Simulation summary

compound, case, method, remark, 0 K thermochemical limit for the reaction [eV]
H⁻ production by DEA to gas-phase V(O)H3 with V(O)H2 as the neutral fragment, -, B2GP-PLYP-D3(BJ)//ωB97X-D3(BJ), not checked against measurements, 1.82
gas-phase ion-pair process e⁻ + SnH(OH)3 → SnH(OH)2⁺ + OH⁻ + e⁻, -, r2SCAN-D4//ωB97X-D3(BJ), not checked against measurements, 9.86
gas-phase dissociative ionization e⁻ + VO(OiPr)3 → VO(OiPr)2 + OiPr⁺ (rearranged) + 2 e⁻, -, ωB97M-V//ωB97X-D3(BJ), not checked against measurements, 9.11
the gas-phase dissociative electron attachment e⁻ + Al(iPr) → Al + iPr⁻, -, r2SCAN-D4//ωB97X-D3(BJ), not checked against measurements, 2.68
the gas-phase dissociative ionization e⁻ + TaF5(OH2) → TaF4(OH2)⁺ + F + 2 e⁻, -, r2SCAN-D4//ωB97X-D3(BJ), not checked against measurements, 12.85
gas-phase dissociative ionization e⁻ + Ga(allyl)2 → Ga(allyl) + allyl⁺ + 2 e⁻, -, r2SCAN-D4//ωB97X-D3(BJ), not checked against measurements, 8.82
gas-phase ion-pair formation e⁻ + ZrCpF → ZrCp⁺ + F⁻ + e⁻, -, ωB97M-V//ωB97X-D3(BJ), not checked against measurements, 8.94
gas-phase ion-pair formation e⁻ + SeCl(NMe2) → SeCl⁻ + NMe2⁺ + e⁻, -, ωB97M-V//ωB97X-D3(BJ), "not checked against measurements; a ground state's spin is unsure; the ion is taken intact, though it has a lower isomer", 8.72
gas-phase dissociative ionization e⁻ + Mg(vinyl)Cl → Mg(vinyl)⁺ + Cl + 2 e⁻, -, CCSD(T)//ωB97X-D3(BJ), not checked against measurements, 11.59
gas-phase ion-pair formation e⁻ + MoCp2 → MoCp⁺ + Cp⁻ + e⁻, -, r2SCAN-D4//ωB97X-D3(BJ), not checked against measurements, 9.38
gas-phase dissociative electron attachment e⁻ + SbH2(NMe2) → SbH2 + NMe2⁻, -, CCSD(T)//ωB97X-D3(BJ), not checked against measurements, 1.56
the gas-phase ion-pair formation e⁻ + OsCl → Os⁺ + Cl⁻ + e⁻, -, r2SCAN-D4//ωB97X-D3(BJ), "not checked against measurements; includes a large, rough spin-orbit shift", 8.62
formation of the OH⁺ fragment ion via e⁻ + Sr(OH) → Sr + OH⁺ + 2e⁻ in the gas phase, -, ωB97M-V//ωB97X-D3(BJ), not checked against measurements, 16.91
the gas-phase dissociative electron attachment e⁻ + AlMe2(OH) → AlMe2 + OH⁻, -, CCSD(T)//ωB97X-D3(BJ), not checked against measurements, 3.88
F⁻ production by DEA to gas-phase SiF3 with SiF2 as the neutral fragment, -, PBE0-D3(BJ)//ωB97X-D3(BJ), not checked against measurements, 1.29
gas-phase DEA channel SiCl(OH)2 + e⁻ → SiCl(OH)⁻ + OH, -, B2GP-PLYP-D3(BJ)//ωB97X-D3(BJ), not checked against measurements, 3.05
NSi2H6⁻ formation via Si atom loss upon electron attachment to gas-phase Si(NSi2H6), -, B2GP-PLYP-D3(BJ)//ωB97X-D3(BJ), not checked against measurements, 1.64
gas-phase dissociative ionization e⁻ + TeH(NHMe) → Te(NHMe) + H⁺ + 2 e⁻, -, r2SCAN-D4//ωB97X-D3(BJ), not checked against measurements, 16.07
the gas-phase dissociative ionization e⁻ + RhBr(CO)2 → Rh(CO)2⁺ + Br + 2 e⁻, -, CCSD(T)//ωB97X-D3(BJ), not checked against measurements; a ground state's spin is unsure, 11.03
gas-phase dissociative electron attachment e⁻ + MeNO2 → NO2⁻ + CH3, parent molecule: nitromethane, B2GP-PLYP-D3(BJ)//ωB97X-D3(BJ), not checked against measurements, 0.29
the gas-phase dissociative electron attachment e⁻ + WCl2Br → WClBr⁻ + Cl, -, r2SCAN-D4//ωB97X-D3(BJ), not checked against measurements; a ground state's spin is unsure, 2.62
gas-phase dissociative ionization e⁻ + SnCl(OEt) → SnCl⁺ + OEt + 2 e⁻, -, CCSD(T)//ωB97X-D3(BJ), not checked against measurements; a structure keeps a stray imaginary mode, 10.71
gas-phase dissociative ionization e⁻ + Co(CO)2(NO)(NCMe) → Co(CO)2(NO)⁺ + MeCN + 2 e⁻, NCMe: acetonitrile, B2GP-PLYP-D3(BJ)//ωB97X-D3(BJ), not checked against measurements, 8.39
the gas-phase ion-pair formation e⁻ + TiF(OH)2 → TiF(OH)⁺ + OH⁻ + e⁻, -, PBE0-D3(BJ)//ωB97X-D3(BJ), not checked against measurements, 10.73
dissociative ionization of gaseous TiI2 into TiI + I⁺ + 2 e⁻ by electron impact, -, r2SCAN-D4//ωB97X-D3(BJ), "not checked against measurements; includes a large, rough spin-orbit shift", 13.95
electron-induced dipolar dissociation of gaseous Al(SiH3)Cl2 into Cl⁻ and Al(SiH3)Cl⁺, -, r2SCAN-D4//ωB97X-D3(BJ), not checked against measurements, 8.29
gas-phase dissociative ionization e⁻ + SiMe3I → SiMe2I⁺ + CH3 + 2 e⁻, -, r2SCAN-D4//ωB97X-D3(BJ), not checked against measurements, 10.26
Br⁻ production by DEA to gas-phase SiHFBr with SiHF as the neutral fragment, -, CCSD(T)//ωB97X-D3(BJ), not checked against measurements, -0.67
dissociative ionization of gaseous TiH2F2 into TiH2F + F⁺ + 2 e⁻ by electron impact, -, CCSD(T)//ωB97X-D3(BJ), not checked against measurements, 23.52
gas-phase dissociative electron attachment e⁻ + ZnMeBr → ZnMe + Br⁻, -, r2SCAN-D4//ωB97X-D3(BJ), not checked against measurements, 0.80
gas-phase dissociative ionization e⁻ + ZnMe(OSiMe3) → Zn(OSiMe3) + CH3⁺ + 2 e⁻, -, ωB97M-V//ωB97X-D3(BJ), not checked against measurements, 13.04
gas-phase dissociative electron attachment e⁻ + SnH3(OMe) → SnH2(OMe)⁻ + H, -, PBE0-D3(BJ)//ωB97X-D3(BJ), not checked against measurements, 0.88